Calculated properties

optB88-vdW//r2SCAN+rVV10 predicts that the reaction OctSH → C8H17S* + H* (by S-H scission, opening one of the surface's Si-O bonds; OctSH = 1-octanethiol) on methylated a-SiO$_2$ (SiOCH model) with 2.8 Si-CH$_3$ and 1.4 OH per nm² (lateral cell area: 2.90 nm²) (remark: r2SCAN+rVV10 missed its lab check on barriers; one patch of a glass that a learned potential made; the slab may have a lower form) has a surface reaction barrier starting from the adsorbed state of 1.49 eV and a saddle-point energy relative to the isolated reactants of 0.35 eV. HSE06 on r2SCAN geometries predicts that an O atom (bonded to 1 In, 1 Ga and 2 Zn; 3.72 Å from the defect) at interstitial H (charge -1; as a hydroxyl; nearest metals Zn at 2.3 Å, Ga at 2.4 Å, Zn at 2.6 Å, Ga at 2.7 Å and Zn at 2.7 Å) in amorphous InGaZnO4 (remark: such values missed their lab check; a learned potential made the glass; the structure isn't a minimum in HSE06; it may ionize in a larger cell; metals trap two of the electrons, and in HSE06 such forms are almost never as stable as charge +1; includes a lasting rearrangement of the glass) has an oxygen-17 quadrupolar coupling C_Q of 1.95 MHz.